First-principles data

PET-OMAD-S (machine-learned potential) predicts that tetragonal Ba2 Cd1 (space group I4/mmm) has a formation energy of -0.20 eV per atom.

DFT-r2SCAN predicts that orthorhombic Ag1 Au8 Cu1 In2 (space group Pmmm) (superlattice, 1/1 stacking) has a formation energy of -0.08 eV per atom.

DFT-HSE06 gives trigonal Au6 Cu1 In2 Pd1 (space group P3m1) (superlattice, 1/1 stacking) a density of states within about 0.4 eV of the Fermi level of 0.281 states/eV per atom.

PET-OMAD-S (machine-learned potential) predicts that VZnAlGa (space group Pmm2) (4 + 4 superlattice) has a volume of 14.0 Å³ per atom.

DFT-PBEsol predicts that HfZrN (space group P2/m) has a density of states within about 0.4 eV of the Fermi level of 0.709 states/eV per atom.

rMGGAC predicts that orthorhombic B4 W1 (space group Immm) has a calculated band gap of 0.00 eV.

SCAN predicts that hexagonal Ti (space group P6/mmm) has a density of states within about 0.4 eV of the Fermi level of 1.055 states/eV per atom.

DFT-PBEsol gives tetragonal Mg1 P2 Pb1 (space group I-42d) a formation energy of -0.07 eV per atom.